ordered Hg₀.₃₇₅Zn₀.₆₂₅S₀.₇₅Se₀.₂₅ (P3m1), Al dopant on a Hg site (site 3 of 3), on 1 of 9 sublattice sites; PET-MAD-S 1.6 (machine-learned potential); substitution energy E_sub -2.12 eV
tantalum molybdenum selenide (Ta₄MoSe₁₀) (Cm), Nb dopant on a Ta site (site 3 of 4), on 1 of 12 sublattice sites; r²SCAN (remark: doubtful: it includes the strain energy of another functional's geometry); substitution energy E_sub -0.19 eV
2H-NbSe2 (P63/mmc), Ga substituting for Nb, 1 in 8; LDA (remark: doubtful: it includes the strain energy of another functional's geometry); substitution energy E_sub 2.68 eV
intermetallic BaCa₃Ir (R3̄m), K dopant on a Ba site, on 1 of 7 sublattice sites; HSE (remark: doubtful: it includes the strain energy of another functional's geometry); substitution energy E_sub 0.22 eV
intermetallic MgCu₆Al (P6̄m2), Zn dopant on an Al site, on 1 of 6 sublattice sites; PET-MAD-S 1.6 (machine-learned potential); substitution energy E_sub 0.62 eV
magnesium silver aluminum telluride (Mg₂AgAlTe₄) (I4̄2m), Ti dopant on an Al site, on 1 of 5 sublattice sites; LDA (remark: doubtful: it includes the strain energy of another functional's geometry); substitution energy E_sub 0.83 eV
BaAuSn3 (I4mm), Cd substituting for Au, 1 in 5; rev-vdW-DF2 (remark: doubtful: it includes the strain energy of another functional's geometry); substitution energy E_sub 0.72 eV
chalcopyrite CuBS₂, Bi dopant on a Cu site, on 1 of 8 sublattice sites; GGA-PBEsol; substitution energy E_sub 5.45 eV
indium gallium arsenide (In₆GaAs₇) (I4̄m2), Pb dopant on an In site (site 1 of 3), on 1 of 12 sublattice sites; r2SCAN+SOC (remark: doubtful: it includes the strain energy of another functional's geometry); substitution energy E_sub 1.51 eV
cadmium zinc sulfide (Cd₆ZnS₇) (F222), Ga dopant on a Cd site (site 1 of 3), on 1 of 12 sublattice sites; r2SCAN+SOC; substitution energy E_sub 1.19 eV
strontium germanide (Sr₅Ge₃) (I4/mcm), Si dopant on a Ge site (8-fold site), on 1 of 12 sublattice sites; GGA-PBEsol (remark: doubtful: it relaxed to a cell whose proportions differ from the given one's by over 8%); substitution energy E_sub 0.53 eV
rubidium potassium palladium bromide (RbKPdBr₄) (Pmmm), Cl dopant on a Br site, on 1 of 16 sublattice sites; GGA-PBEsol; substitution energy E_sub -0.23 eV